DFT results

With HSE06-D3(BJ) on r²SCAN+rVV10 geometries, we obtain for one HF molecule on suspended graphene with a pore of one removed hexagon (six atoms) (physisorbed) (remark: the molecule can also react with the sheet) a largest antiparallel local magnetic moment (magnitude, within the PAW sphere) of 0.58 μ_B and a maximum atomic magnetic moment, absolute value integrated over the PAW sphere of 0.58 μ_B.